Formula; Space group; Theory; Remark; Magnetic moment per atom [Bohr magnetons per atom]; observed
tetragonal Ti6Sb2H; P-4m2, #115; r²SCAN; -; 0.5; -
AcAuN; C2/m; r2SCAN+rVV10; -; 0.0; -
orthorhombic NaAlSn2S6; Fdd2, #43; r²SCAN; -; 0.0; -
Ba2HgO; Cmme; PBE; -; 0.0; -
tetragonal Pb2W5O15; P4/mbm, #127; r²SCAN; the magnetic order is undecided; 0.0; -
beta-ZrNiH; Cmcm, #63; r²SCAN; -; 0.0; -
W2B; I4/mcm; r²SCAN; -; 0.0; -
hexagonal Th3USb5; P6_3/mcm, #193; r2SCAN+rVV10; -; 0.0; -
monoclinic Fe2O3·2H2O; C2, #5; r2SCAN+U+rVV10; -; 0.0; -
cubic Cs2MnPdF6; Fm-3m, #225; r2SCAN+U; -; 0.3; -
tetragonal BaZn(CO3)2; I-42d, #122; r²SCAN; -; 0.0; -
orthorhombic CdGaAlTe4; C222_1, #20; r2SCAN+rVV10; -; 0.0; -
tetragonal LiSrSF; P4/nmm, #129; HSE06; -; 0.0; -
Li7Cr2O2F9; C2/m; r2SCAN+rVV10; -; 0.0; -
hexagonal RhZrNb2Se6; P6_322, #182; r²SCAN; -; 0.0; -
tetragonal Na2MoO4 (disodium molybdate); I-42d, #122; r²SCAN; -; 0.0; -
orthorhombic NiCoGeO4; Imma, #74; PBE; -; 0.0; -
monoclinic FeV2O6; C2/m, #12; r2SCAN+U; the magnetic order is undecided; 0.0; -
Ca4Al2(CO3)(OH)12·5H2O; P1; r2SCAN+rVV10; -; 0.0; -
monoclinic CuSO4·H2O; C2/c, #15; r2SCAN+rVV10; the magnetic order is undecided; 0.0; -
orthorhombic TiRhAs; Pnma, #62; PBE; -; 0.0; -
Lu2O2Se; P-3m1; r²SCAN; -; 0.0; -
orthorhombic Li4Fe2Zr2O9; Pmma, #51; r2SCAN+U; -; 0.0; -
orthorhombic EuCr2B6; Immm, #71; r²SCAN; -; 0.0; -
monoclinic Hg4Cd6S9; C2, #5; r²SCAN; -; 0.0; -
rhombohedral TlI (thallous iodide); R3m, #160; r2SCAN+rVV10; -; 0.0; -
orthorhombic CaGa2O4 (monocalcium gallate); Pmmn, #59; r2SCAN+rVV10; -; 0.0; -
monoclinic Bi3O4Br; P2/c, #13; r2SCAN+rVV10; -; 0.0; -
orthorhombic MnFe2O4 (manganous ferrite); Imma, #74; r2SCAN+U; -; 0.7; MnFe2O4 (spinel, Fd-3m): saturation moment per atom = 0.714 μB
Cs3BiCl6; I4/m; r2SCAN+rVV10; -; 0.0; -
trigonal MnTi2Cl6; P-31m, #162; r2SCAN+U; -; 0.0; -
Li2Ca; P6/mmm; r²SCAN; -; 0.0; -